Simulation summary

At the GGA-PBEsol level, C54 TiSi2 [Fddd] (-0.75% uniaxial strain along [010]) shows a longest Si–X distance (X = first-shell neighbor) of 2.764 Å and a mean transverse strain ε_trans of 0.052 %.

At the GGA-PBEsol level, Si2N2O [Cmc21] (+3% uniaxial strain along [010]) shows a longest Si–X distance (X = first-shell neighbor) of 1.746 Å and a mean transverse strain ε_trans of -0.544 %.